First-principles data

When TiWAl in P-6m2 (at 5 GPa) is calculated with DFT-PBE, the cell volume per atom is 16 Å³ per atom. We ran PET-OMat-S (machine-learned potential) on Al2PN in R3m and found that its K_0 is 110 GPa. When Ba3Ti2SnO9 in Cmmm (+2.4% uniaxial strain along [100]) is calculated with rigid-ion Morse (force field), the cell volume per atom is 13 Å³ per atom. We ran GFN1-xTB (tight binding) on Ga5P2As2Sb in I-4m2 (remark: without LO-TO splitting) and found that its highest Γ-point phonon frequency is 319 1/cm. When low quartz (O2Si) (+1% biaxial strain parallel to (0001)) is calculated with PET-OMat-S+D3(BJ) (machine-learned potential), the lowest zone-center optical phonon frequency (negative if imaginary) is 124.6 1/cm. When BrMn2N in #166 is calculated with DFT-PBEsol (remark: not the ground state), the D(E) averaged from about 0.2 eV below to about 0.2 eV above E_F is 0.620 states/eV per atom, the mean Fermi speed is 2.606 10⁵ m/s, the spin polarisation near the Fermi level is -3.47 % and the maximum local spin moment is 2.579 Bohr magnetons. When ordered Al0.75In0.25Sb in #221 is calculated with DFT (LDA), the D(E) averaged from about 0.2 eV below to about 0.2 eV above E_F is 0.574 states/eV per atom. We ran DFT-PBE on HfMoN2 in #164 (+0.8% biaxial strain parallel to (11-20)) and found that its cell volume per atom is 11 Å³ per atom.